DFT results

According to AM05, an AuZn5(010) slab (P2_1/m, no. 11) (16.0-Å-thick slab) has a density of states within about 0.2 eV of the Fermi level of 0.288 states/eV per atom.
According to r²SCAN, a thin (111)-oriented layer of K2VBr6 (~12 Å thick, indexed on the ordered crystal's axes, outermost K replaced by Ag) (remark: doubtful: the average over energy may be far from the value at the Fermi level itself, and can even change the other way) has a density of states within about 0.2 eV of the Fermi level of 0.503 states/eV per atom.
At the optB88-vdW level, BaSr2Zn (P4/mmm, no. 123) shows a density of states within about 0.2 eV of the Fermi level of 0.902 states/eV per atom and a mean Fermi velocity of 3.580 10⁵ m/s.
According to PBEsol, a (100) film of TiPt8 (about 8 Å thick, with Ni for the outermost Pt) has a density of states within about 0.2 eV of the Fermi level of 1.381 states/eV per atom, a spin polarisation near the Fermi level of -41.01 % and a largest spin moment on one atom of 0.648 μB.
At the TM level, a KMnTe2(100) slab (I-4m2, no. 119) (6.4-Å-thick slab) (remark: doubtful) shows a density of states within about 0.2 eV of the Fermi level of 0.366 states/eV per atom, a spin polarisation near the Fermi level of -55.86 % and a largest spin moment on one atom of 4.197 μB.
According to r²SCAN, a TiTcCoSn(110) slab (F-43m, no. 216) (8.7-Å-thick slab) has a density of states within about 0.2 eV of the Fermi level of 0.627 states/eV per atom.
At the r²SCAN level, GdPdTl (P-62m, no. 189) shows a density of states within about 0.2 eV of the Fermi level of 0.585 states/eV per atom, a spin polarisation near the Fermi level of -11.97 % and a largest spin moment on one atom of 7.203 μB.
At the r²SCAN level, a Sc2Zn(100) slab (I4/mmm, no. 139) (6.5-Å-thick slab) shows a density of states within about 0.2 eV of the Fermi level of 1.182 states/eV per atom.
According to MS-B86bl, the (010) surface of Cu7Zn2Ga2 (Imm2) (5.4 Å film) (remark: doubtful) has a density of states within about 0.2 eV of the Fermi level of 0.405 states/eV per atom.
According to WC, a Cu5Sn(100) slab (Cmmm, no. 65) (5.7-Å-thick slab) has a density of states within about 0.2 eV of the Fermi level of 0.343 states/eV per atom.
At the r²SCAN level, IrB (Cmcm) shows a density of states within about 0.2 eV of the Fermi level of 0.112 states/eV per atom.
At the optB88-vdW level, a Mg3Y2Au4(0001) slab (P-3m1, no. 164) (9.5-Å-thick slab) shows a density of states within about 0.2 eV of the Fermi level of 0.554 states/eV per atom.
At the optB86b-vdW level, NbZnGa (P4/nmm, no. 129) shows a density of states within about 0.2 eV of the Fermi level of 0.233 states/eV per atom.
According to LDA, Heusler ZrPd2In has a density of states within about 0.2 eV of the Fermi level of 0.675 states/eV per atom and a mean Fermi velocity of 4.120 10⁵ m/s.
According to r²SCAN, the (100) surface of Pd7InGe2 (I4/mmm) (6.0 Å film) (remark: doubtful) has a density of states within about 0.2 eV of the Fermi level of 0.346 states/eV per atom.
At the r²SCAN level, a Na2Cu2CrTe4(010) slab (C2/m, no. 12) (5.9-Å-thick slab) shows a density of states within about 0.2 eV of the Fermi level of 0.159 states/eV per atom, a spin polarisation near the Fermi level of 98.15 % and a largest spin moment on one atom of 3.665 μB.